First-principles data

crystal	case	functional	shortest bond length Hf-O [Å]	longest bond length Hf-O [Å]	bond length Hf-I (to the adsorbate) [Å]
monoclinic HfO2(-111) hydroxylated to 2.3 bridged and 2.3 terminal OH groups/nm²	surface Hf atom (bonded to 6 O, and to I of the adsorbate; 1.6 Å below the adsorbate-free surface's top heavy atom) beside intact adsorbed EtI, surface concentration Γ = 0.76 nm⁻²	r²SCAN+rVV10	2.03	2.25	3.20